HISS run on Mg4Sn3 (#71), under 0.5 GPa finished: atomic volume = 23.1 A^3/atom